| Crystal | Symmetry | Theory | Result |
|---|---|---|---|
| Al3In3P2Sb4 | Cm | PBE | density 4.547 g/cm³; mean NN distance 2.610 Å; lattice parameter a 19.05 Å; cell parameter along the b axis 4.372 Å; lattice constant c 8.810 Å; β (conventional cell) 104.0 ° |
| Sb2AsPF | C2/m | PET-MAD-S 1.6 (machine-learned potential) | cell volume per atom 24 Å^3/atom |